DFT results

Calculations on O vacancy near the amorphous Al2O3/amorphous In3GaZn2O8 interface (1.7 Å into the amorphous In3GaZn2O8 from interface 2, total charge 0, reaction: the O vacancy + H2 → 2 H on its cations) with HISS + transition-state theory with a kT/h prefactor (remark: one path at one site in one model; an end point may not be fully relaxed; not checked against measurements) yield a decadic logarithm of the forward rate constant in 1/s, corrected for zero-point energy, at 125 °C of 1.2, a decadic logarithm of the forward rate constant in 1/s, corrected for zero-point energy, at 400 °C of 6.2, a zero-point-corrected log10 of the reverse reaction rate in s⁻¹ at 125 °C of -1.9 and a zero-point-corrected log10 of the reverse reaction rate in s⁻¹ at 400 °C of 4.4.
Calculations on C2H2* → 2 CH* on Pt(111) with optB88-vdW//rev-vdW-DF2 (remark: not checked against measurements) yield a ΔE_rxn (species adsorbed separately) of -0.61 eV.
With optB88-vdW//rev-vdW-DF2, we obtain for O adatom on Mo(110) precovered with 7.1 C atoms per nm² (lateral cell area: 1.12 nm²) (remark: the same calculation in rev-vdW-DF2 missed its lab check on clean surfaces; the surface itself rearranges; the layer rearranges into a lower form than its reference; the layer has a lower arrangement that the search missed; the search may have missed a lower arrangement of the layer; may include a further rebuilding of the surface) an energy of formation from H2O(g) and H2(g) of -2.03 eV and an adsorption energy difference from the bare surface (positive if weaker) of -0.12 eV.
With r2SCAN, we obtain for a Zn atom (bonded to 4 O at 1.98 to 2.10 Å) in melt-quenched amorphous InGaZnO4 (quench rate 3 K/ps) (melt-quench model no. 4, without defects) (remark: such values missed their lab check; a learned potential made the glass) a ⁶⁷Zn C_Q of -22.9 MHz and an asymmetry parameter η of the electric field gradient tensor of 0.44.
Calculations on the reaction O-H* + Ru(dmpd)2 → O-Ru(dmpd)* + Hdmpd (Ru(dmpd)2 = bis(2,4-dimethylpentadienyl)ruthenium) at a full inhibitor layer of (dimethylamino)trimethylsilane (bound by SiMe3(NMe2) + H* → SiC3H9* + C2H7N; 0.7 per nm²) on SiOCH, modeled as methylated amorphous SiO2 with 2.8 Si-CH3 and 1.4 OH per nm² (A = 1.45 nm², P = 10 Pa) with transition-state theory on ωB97M-V//r2SCAN+rVV10 (remark: not checked against measurements; one patch of a glass that a learned potential made; the slab may have a lower form; with estimated vibrations) yield an Arrhenius parameter Ea for the rate constant from the adsorbed state at 250 °C of 1.68 eV, a log k (base 10, k in s⁻¹) for the surface reaction from the adsorbed state at 250 °C of -2.2, a log10 of the backward rate constant (s⁻¹) at 250 °C of 7.0, an EA (Arrhenius) for volatile product desorption at 250 °C of 0.78 eV, a base-10 logarithm of the product desorption rate constant in s⁻¹ at 250 °C of 12.3 and a log10 of the reaction probability per surface collision at 250 °C of -15.1.
Calculations on an O atom (bonded to 1 In and 2 Ga; to 2 In and 2 Ga without the defect; 1.91 Å from the defect) at an O vacancy (charge +2; the missing O was bonded to 1 In and 2 Ga; nearest metals Ga at 2.3 Å, Ga at 2.3 Å, Ga at 2.6 Å, Ga at 2.8 Å and In at 3.1 Å) in amorphous In-Ga-O with In:Ga = 1:1 with r2SCAN (remark: not checked against measurements; a learned potential made the glass; without the cell's charged background, about 0.2 eV higher per unit of positive charge; with the core hole its sign may differ) yield an initial-state O 1s core-level shift (CLS) from the mean O binding energy in the defect-free film of 0.31 eV and an initial-state oxygen 1s core-electron binding energy minus that of the same atom without the defect of 0.07 eV.
With PBE0-D3(BJ)//ωB97X-D3(BJ), we obtain for gaseous Fe(NO)⁺ (triplet, cation of: nitrosyliron) a quintet–triplet electronic energy gap (EQ − ET) of 0.64 eV.
Calculations on calcium-doped HfO2 in the polar Pca2_1 phase, Ca on 6.25% of cation sites with compensating V_O on 3.12% of O sites (one Hf30Ca2O62 quasi-random supercell as a single-domain (111) film, equibiaxial strain of -2%, Voigt axes set with 1 on the long axis and 3 on the polarization vector counted from the fluorite structure) with LDA (remark: not checked against measurements) yield an elastic constant C44 of 90 GPa, an elastic constant C55 of 89 GPa and an elastic constant C66 of 123 GPa.